When Ba2TaN3 in Cmc21 is calculated with DFT-r2SCAN, the magnetic moment per atom is 0.0 Bohr magnetons per atom.
When the lanthanum nickel silicide LaNi4Si in Cmmm is calculated with DFT-r2SCAN, the magnetic moment per atom is 0.0 Bohr magnetons per atom.
When the sodium magnesium vanadium oxide Na3MgVO5 in C2/m is calculated with DFT-r2SCAN, the magnetic moment per atom is 0.0 Bohr magnetons per atom.
We ran DFT-PBE on the potassium molybdenum ruthenium arsenide K2Mo2RuAs3 in Amm2 and found that its magnetic moment per atom is 0.0 Bohr magnetons per atom.
We ran DFT-r2SCAN on the potassium copper oxide KCu3O2 in R3m and found that its magnetic moment per atom is 0.0 Bohr magnetons per atom.
When the lithium manganese oxide LiMn3O6 in P1 is calculated with r2SCAN+U, the magnetic moment per atom is 0.0 Bohr magnetons per atom.
We ran DFT-PBE on the lutetium ruthenium germanide LuRuGe in Pnma and found that its magnetic moment per atom is 0.0 Bohr magnetons per atom.
When intermetallic Th2PaIr3Pd2 in Cmcm is calculated with DFT-PBE, the magnetic moment per atom is 0.0 Bohr magnetons per atom.